Computed values

formula & system & functional & remark & stable charge from the valence band maximum to the conduction band minimum of GaN [e] \\
\hline
Si on Ga's site near the interface of pseudomorphic Al0.25Ga0.75N on GaN(0001) & 4.2 Å into the Al0.25Ga0.75N from interface 1, the Ga face, (0001), of GaN against Al0.25Ga0.75N & TASK & one site in one model; shallow levels aren't counted & 1 \\
Si substituting for Ga near the Si$_{3}$N$_{4}$/GaN interfaces on both polar faces & 1.5 Å inside GaN from its N-polar (000$\bar{1}$) interface with Si$_{3}$N$_{4}$ (interface 2), bonded to 4 N & TASK & one site in one model; shallow levels aren't counted & 1 \\